GGA-PBEsol predicts that ScTi5 (P-62m) has a mean atomic volume of 18 Å³ per atom.
r2SCAN+D3(BJ) predicts that Ga4AlN5 (R3m) has a mean atomic volume of 11 Å³ per atom.
r²SCAN gives Na2MnO2 (P-3m1) a mean atomic volume of 15 Å³ per atom.
GGA-PBEsol predicts that MgZn3SeSTe2 (Pm) has a mean atomic volume of 25 Å³ per atom.
BEEF-vdW gives MgGaN (P4/nmm) a mean atomic volume of 13 Å³ per atom.
HSE12 gives Cs2SrMgBi2 (P-4m2) a mean atomic volume of 44 Å³ per atom.
r2SCAN+SOC gives HfZr5Rh4Cu2 (I4mm) a mean atomic volume of 17 Å³ per atom.
r2SCAN-L predicts that AlB5N6 (P3m1) (at p = 5 GPa) has a mean atomic volume of 7 Å³ per atom.